Computed values

Formula; Symmetry; System; Method; Calculated band gap [eV]; measured
delta-titanium mononitride; -; (001) biaxial strain, ε = +0.5%; optPBE-vdW; 0.00; unstrained TiN (rock-salt (B1), Fm-3m): band gap = 0 eV (a metal, no gap)
Co2FeAl; No. 225; -; LDA; 0.00; -
Ca2Sn3O8; No. 12; -; B3LYP; 4.43; -
BeCdSn2Bi4; I-4; -; PBEsol+D3(BJ); 0.00; -